monoclinic ordered BaAs$_{1.5}$P$_{1.5}$ [Cm, No. 8] by PET-OMat-S (machine-learned potential) => B$_0$ 36 GPa
orthorhombic Cr$_2$TiHf$_2$N$_5$ [Imm2, No. 44] by SevenNet-0 (machine-learned potential) => B$_0$ 243 GPa